{"compound": "SrCaS2", "space_group": "I4_1/amd, no. 141", "method": "AFQMC on cohesion (with the RPA's size correction)", "AFQMC cohesive energy [eV atom⁻¹]": 4.83, "relative correlation contribution to the cohesive energy [%]": 27}
{"compound": "ZnGa2GeAs4", "space_group": "I-42m, no. 121", "method": "AFQMC on cohesion (with the RPA's size correction)", "AFQMC cohesive energy [eV atom⁻¹]": 3.21, "relative correlation contribution to the cohesive energy [%]": 52}
{"compound": "LiBeAlO3", "space_group": "R3m, no. 160", "method": "AFQMC on cohesion (with the RPA's size correction)", "AFQMC cohesive energy [eV atom⁻¹]": 5.83, "relative correlation contribution to the cohesive energy [%]": 28}
{"compound": "NaLi3Sr2S4", "space_group": "P3m1, no. 156", "method": "AFQMC on cohesion (with the RPA's size correction)", "AFQMC cohesive energy [eV atom⁻¹]": 3.94, "relative correlation contribution to the cohesive energy [%]": 28}
{"compound": "SrTiF6", "space_group": "R-3m, no. 166", "method": "AFQMC on cohesion (with the RPA's size correction)", "AFQMC cohesive energy [eV atom⁻¹]": 5.27, "relative correlation contribution to the cohesive energy [%]": 29}
{"compound": "SrMg2Se4", "space_group": "Immm, no. 71", "method": "AFQMC on cohesion (with the RPA's size correction)", "AFQMC cohesive energy [eV atom⁻¹]": 3.63, "relative correlation contribution to the cohesive energy [%]": 37}
{"compound": "CsSbO2", "space_group": "C2/c, no. 15", "method": "AFQMC on cohesion (with the RPA's size correction)", "AFQMC cohesive energy [eV atom⁻¹]": 3.90, "relative correlation contribution to the cohesive energy [%]": 53}
{"compound": "monoclinic wolframite ScNbO4", "method": "AFQMC on cohesion (with the RPA's size correction)", "AFQMC cohesive energy [eV atom⁻¹]": 7.03, "relative correlation contribution to the cohesive energy [%]": 36}
{"compound": "Li4CaSeI4", "space_group": "I4/mmm, no. 139", "method": "AFQMC on cohesion (with the RPA's size correction)", "AFQMC cohesive energy [eV atom⁻¹]": 3.25, "relative correlation contribution to the cohesive energy [%]": 30}
{"compound": "TeSeO6", "space_group": "R-3", "method": "AFQMC on cohesion (with the RPA's size correction)", "AFQMC cohesive energy [eV atom⁻¹]": 3.22, "relative correlation contribution to the cohesive energy [%]": 81}
{"compound": "Be3Zn3P4", "space_group": "Pm, no. 6", "method": "AFQMC on cohesion (with the RPA's size correction)", "AFQMC cohesive energy [eV atom⁻¹]": 3.13, "relative correlation contribution to the cohesive energy [%]": 45}
{"compound": "Li3SrCuS3", "space_group": "R3m, no. 160", "method": "AFQMC on cohesion (with the RPA's size correction)", "AFQMC cohesive energy [eV atom⁻¹]": 3.89, "relative correlation contribution to the cohesive energy [%]": 32}
{"compound": "SrPb(SeO4)2", "space_group": "I-4, no. 82", "method": "AFQMC on cohesion (with the RPA's size correction)", "AFQMC cohesive energy [eV atom⁻¹]": 4.18, "relative correlation contribution to the cohesive energy [%]": 54}
{"compound": "KAlSiSe4", "space_group": "I222, no. 23", "method": "AFQMC on cohesion (with the RPA's size correction)", "AFQMC cohesive energy [eV atom⁻¹]": 3.86, "relative correlation contribution to the cohesive energy [%]": 38}
{"compound": "Ag2BeSiO4", "space_group": "I-4, no. 82", "method": "AFQMC on cohesion (with the RPA's size correction)", "AFQMC cohesive energy [eV atom⁻¹]": 5.10, "relative correlation contribution to the cohesive energy [%]": 35}
{"compound": "BaI2", "space_group": "P42/mnm", "method": "AFQMC on cohesion (with the RPA's size correction)", "AFQMC cohesive energy [eV atom⁻¹]": 3.58, "relative correlation contribution to the cohesive energy [%]": 23, "experiment": "BaI2 (Pnma): cohesive energy 244.8 kcal/mol (298 K)"}
{"compound": "RaI2", "space_group": "Fm-3m", "method": "AFQMC on cohesion (with the RPA's size correction)", "AFQMC cohesive energy [eV atom⁻¹]": 3.47, "relative correlation contribution to the cohesive energy [%]": 25}